Simulation summary

1. L12 MnNi3, lutetium atom occupying a manganese lattice site, 1 out of 8: MS0 mean density of states in a window of roughly ±0.4 eV centred on EF 0.519 states/eV per atom, spin polarization near EF -11.35 %, total magnetic moment per cell 39.97 μB, largest on-site spin moment 3.624 μB
2. CMo6N3Ti2 (C2, monoclinic), neutral nitrogen vacancy (next to 6 Mo), 36-atom supercell: HISS mean density of states in a window of roughly ±0.4 eV centred on EF 0.351 states/eV per atom
3. Ge5Y2(100) slab (Pmmn, orthorhombic), t_film = 7.8 Å: r2SCAN (remark: doubtful) mean density of states in a window of roughly ±0.2 eV centred on EF 0.292 states/eV per atom
4. Li2SiO3 (Cmc21), (110) surface, 4.7 Å film: r2SCAN ionization potential 5.90 eV
5. FeHf4Pt(101) slab (P4/mcc, tetragonal), t_film = 4.2 Å: HSE06 (remark: doubtful: it includes the strain energy of another functional's geometry) γ_surf 1.89 J m⁻²
6. Cu2GeO3 (Cc), (010) surface, 5.3 Å film: MACE-MPA-0 (machine-learned potential) γ_surf 0.66 J m⁻²
7. SrAu2SiSe4 (I222), (100) surface, 16.4 Å film: WC electron affinity χ 3.94 eV
8. CGe3Sn2 (Cm, monoclinic): optB88-vdW mean density of states in a window of roughly ±0.4 eV centred on EF 0.080 states/eV per atom
9. NiPRh(100) slab (P4/nmm, tetragonal), t_film = 6.9 Å: MACE-MPA-0 (machine-learned potential) γ_surf 1.59 J m⁻²
10. AlNO2Zn2(100) slab (Cmc21, orthorhombic), t_film = 14.2 Å: TM (remark: doubtful: it includes the strain energy of another functional's geometry) γ_surf 1.03 J m⁻²
11. Al2Ga2PSb3 (Pmm2, orthorhombic): GAM polycrystalline transverse sound velocity 2.775 km s⁻¹, Debye temperature from elastic wave velocities 300.2 K
12. Ag7AuCu2Mn (Cm, monoclinic): PBEsol calculated band gap 0.00 eV
13. Hf3PtS4Te4 (P2/m, monoclinic): LDA mean density of states in a window of roughly ±0.4 eV centred on EF 0.288 states/eV per atom
14. F2NiPd (R-3m, rhombohedral): PBEsol isotropic aggregate VP 3.352 km s⁻¹, polycrystalline transverse sound velocity 1.617 km s⁻¹, Debye temperature from elastic wave velocities 233.7 K
15. S3SrY2(11-20) slab (P-3m1, trigonal), t_film = 7.9 Å: r2SCAN+SOC (remark: doubtful: it includes the strain energy of another functional's geometry) γ_surf 1.08 J m⁻²
16. CsTe2Ti (C2/c, monoclinic): LDA calculated band gap 0.20 eV